[r2SCAN+U+rVV10] MnFe2Cl8 [No. 12]: magnetic moment = 0.00 μB/atom
[r²SCAN] YCoNi2 [No. 166]: magnetic moment = 0.50 μB/atom
[r2SCAN+U] Rb3Ni2PaO6 [No. 12]: magnetic moment = 0.33 μB/atom
[r²SCAN] Sc4SiTe [No. 15]: magnetic moment = 0.00 μB/atom